DFT results

crystal; functional; remark; result
amorphous SiAlOxNy (Si:Al = 81:19, O:N = 30:70); r2SCAN+rVV10; a learned potential made the glass; "density ρ 2.961 g/cc; E-modulus 207.634 GPa; average number of nearest neighbors per cation 4.040; bond length averaged over all bonds 1.744 Å; formation energy relative to the pure elements -1.622 eV/atom"
amorphous Ge0.2Te0.38Se0.42; r2SCAN+rVV10; "a learned potential made the glass; this method failed its lab check; its conductivities tend to be low"; "k_AF (T = 100 K) 0.118 W/mK; k_AF (T = 150 K) 0.123 W/mK; k_AF (T = 200 K) 0.125 W/mK; k_AF (T = 250 K) 0.126 W/mK; k_AF (T = 400 K) 0.127 W/mK; k_AF (T = 500 K) 0.127 W/mK"
amorphous In0.68Si0.26Al0.06O1.63; r2SCAN+rVV10; "a learned potential made the glass; this method failed its lab check; its conductivities tend to be low"; "κ at 300 K in the Allen-Feldman model 0.665 W/mK; thermal diffusivity at 300 K 0.287 mm²/s"
amorphous Hf0.42Ti0.31Ta0.27O2.135; r2SCAN+rVV10; a learned potential made the glass; "optical dielectric constant 4.76; static dielectric constant (electronic + ionic) 21.8"
amorphous AlSiOxNy (Al:Si = 72:28, O:N = 60:40); r2SCAN with HSE06's shift; a learned potential made the glass; "calculated Tauc bandgap E_g 4.865 eV; refractive index at 633 nm 1.821"
amorphous Zn77Al16Sn7 oxide; r2SCAN with HSE06's shift; a learned potential made the glass; refractive index at 633 nm 1.976
amorphous As52Se48; r2SCAN+D3; a learned potential made the glass; energy of formation (E_form) 0.001 eV/atom
amorphous C-H-Si-N (21 at.% H, 18 at.% Si and 5 at.% N, balance C, 2.207 g/cm3); r2SCAN+rVV10; a learned potential made the glass; "E-modulus 169.247 GPa; mean coordination 3.460; bond length averaged over all bonds 1.678 Å; formation energy relative to the pure elements 0.164 eV/atom; pressure (p) 0.098 GPa"
amorphous CH (atomic ratio C:H = 60:40, 2.391 g/cm3); r2SCAN+rVV10; "a learned potential made the glass; the glass is under strong stress"; "harmonic heat capacity at 100 K 0.112 J g⁻¹ K⁻¹; harmonic heat capacity at 150 K 0.259 J g⁻¹ K⁻¹; harmonic heat capacity at 200 K 0.433 J g⁻¹ K⁻¹; harmonic heat capacity at 250 K 0.625 J g⁻¹ K⁻¹; harmonic heat capacity at 300 K 0.826 J g⁻¹ K⁻¹; harmonic heat capacity at 400 K 1.22 J g⁻¹ K⁻¹"
amorphous Ga0.37In0.32Sn0.31O1.65; r2SCAN+rVV10; a learned potential made the glass; "harmonic heat capacity at 100 K 0.172 J g⁻¹ K⁻¹; harmonic heat capacity at 150 K 0.254 J g⁻¹ K⁻¹; harmonic heat capacity at 200 K 0.317 J g⁻¹ K⁻¹; harmonic heat capacity at 250 K 0.365 J g⁻¹ K⁻¹; harmonic heat capacity at 300 K 0.400 J g⁻¹ K⁻¹; harmonic heat capacity at 400 K 0.445 J g⁻¹ K⁻¹"
amorphous Hf67Lu18Ta9La6 oxide; r2SCAN+rVV10; "a learned potential made the glass; this method failed its lab check; its conductivities tend to be low"; "κ at 300 K in the Allen-Feldman model 0.809 W/mK; thermal diffusivity at 300 K 0.326 mm²/s"
amorphous SiAlOxNy (Si:Al = 60:40, O:N = 69:31); r2SCAN with HSE06's shift; a learned potential made the glass; "calculated Tauc bandgap E_g 5.347 eV; refractive index at 633 nm 1.733"
amorphous Ti71Bi29 oxide; r2SCAN+rVV10; "a learned potential made the glass; this method failed its lab check; its conductivities tend to be low"; "k_AF (T = 100 K) 0.393 W/mK; k_AF (T = 150 K) 0.582 W/mK; k_AF (T = 200 K) 0.724 W/mK; k_AF (T = 250 K) 0.825 W/mK; k_AF (T = 400 K) 0.987 W/mK; k_AF (T = 500 K) 1.04 W/mK"
amorphous BCH (atomic ratio B:C:H = 30:60:10, 1.807 g/cm3); r2SCAN+rVV10; a learned potential made the glass; "harmonic heat capacity at 100 K 0.201 J g⁻¹ K⁻¹; harmonic heat capacity at 150 K 0.386 J g⁻¹ K⁻¹; harmonic heat capacity at 200 K 0.585 J g⁻¹ K⁻¹; harmonic heat capacity at 250 K 0.781 J g⁻¹ K⁻¹; harmonic heat capacity at 300 K 0.965 J g⁻¹ K⁻¹; harmonic heat capacity at 400 K 1.28 J g⁻¹ K⁻¹"
amorphous Pb0.36La0.14Te0.5O1.57; r2SCAN+rVV10; a learned potential made the glass; "Born effective charge averaged over La atoms 4.34 e; Born effective charge averaged over O atoms -2.21 e; Born effective charge averaged over Pb atoms 3.09 e; Born effective charge averaged over Te atoms 3.54 e"
amorphous Si0.51Ta0.32Al0.17O2.075; a learned potential; -; "density ρ 3.815 g/cc; number density 64.191 atoms/nm³; coordination number averaged over all cations 4.365"